Simulation summary

Formula & Space group & Case & Theory & Result & experiment \\
\hline
ilmenite NaSbO3 & R-3 & - & HSE06+D3(BJ)-ATM & theoretical E$_{gap}$ 4.55 eV & band gap = 3.6 eV (ilmenite) \\
Fe5Ni2 & C2/m & (100) surface, 4.1 Å film & GGA-PBE & net magnetization 2.15 μB/atom & - \\